DFT results

SCAN predicts that rhombohedral Sm (remark: 4f moments left out) has a Sm spin magnetic moment ms of 0.00 μB. Experiment gives it an ordered moment of 0.1 μB (rhombohedral, for Sm).
B3LYP gives rock-salt SmS in Fm-3m (4f electrons in the valence) a Sm spin magnetic moment ms of 5.87 μB.